Na2Mn(SO4)F2 in C2/c, element: Na, temperature: 600, vacancies: 2; PET-OMat, by classical dynamics (remark: perhaps an upper limit); base-10 logarithm of the sodium tracer diffusivity D* (or its upper bound) at 600 K and 2% vacancies on the Na sublattice, by MD using a universal MLIP -6.08 cm²/s